Simulation summary

| crystal | space group | case | theory | remark | electron band mass [m0] |
|---|---|---|---|---|---|
| monoclinic Al3Ta3N8 | Pm | - | rev-vdW-DF2 | - | 0.99 |
| trigonal MoWSe4 | P-3m1 | uniaxial [11-20] strain of +2.4%, laterally clamped | PBE+D3(BJ) | doubtful | 0.59 |
| hexagonal Ga2PBr | P-6m2 | - | LDA | doubtful | 0.59 |
| tetragonal Zn7S5Se2 | I-4m2 | - | PBEsol | - | 0.14 |
| monoclinic Y2TaNbO8 | C2 | uniaxial [001] strain of +1.5%, laterally clamped | PBEsol | - | 3.31 |
| rhombohedral Mg2SnGeO6 | R3 | - | WC | - | 0.31 |
| HfZr2TiO8 | Pm | -0.5% uniaxial strain along [001] | PBEsol | - | 1.15 |
| cubic CsTlCl3 | Fm-3m | -2% biaxial strain parallel to (001) | PBE | - | 0.27 |